alpha-cristobalite SiO₂ (101) surface, single silanol coverage 4.9 /nm², reaction O-SiMe3* + Si2Cl6 → O-Si(SiCl3)Cl2* + SiMe3Cl (inhibitor's displacement; following O-H* + SiMe3(NMe2) → O-SiMe3* + HNMe2; the grafted Si is bonded to one O of the surface; SiCl3 = trichlorosilyl), 1.63 nm² supercell / transition-state theory on r2SCAN+rVV10 (remark: not checked against measurements) / common logarithm of the rate constant in s⁻¹ for the adsorbed reactant to cross the barrier at 100 °C -28.9 / common logarithm of the rate constant in s⁻¹ for the adsorbed reactant to cross the barrier at 200 °C -20.6 / common logarithm of the rate constant in s⁻¹ for the adsorbed reactant to cross the barrier at 300 °C -15.3 / common logarithm of the rate constant in s⁻¹ for the adsorbed reactant to cross the barrier at 400 °C -11.5
Si(001)-(2×1):H surface, apart from the reacting sites, reaction Br* + H* → HBr(g) (recombinative desorption) at the two atoms of one dimer (Ge-Br and Ge-H), 2.36 nm² supercell / transition-state theory on rev-vdW-DF2//r2SCAN+rVV10 (remark: r2SCAN+rVV10 missed its lab check on barriers; the products lie above the transition state; the saddle may be that of another motion) / log10 k (k in s⁻¹) at 400 °C 1.2 / log10 k (k in s⁻¹) at 600 °C 4.3 / log10 k (k in s⁻¹) at 800 °C 6.1 / log10 k (k in s⁻¹) at 1000 °C 7.4
H-covered Si(110) surface, apart from the reacting sites, reaction SiHCl3(g) → SiHCl2* + Cl* (dissociative adsorption) at two bonded surface atoms (bare Si and bare Si), 1.25 nm² supercell / transition-state theory on rev-vdW-DF2//r2SCAN+rVV10 (remark: r2SCAN+rVV10 missed its lab check on barriers) / common logarithm of the rate constant in s⁻¹ for the adsorbed reactant to cross the barrier at 800 °C 10.8 / common logarithm of the rate constant in s⁻¹ for the adsorbed reactant to cross the barrier at 1000 °C 10.9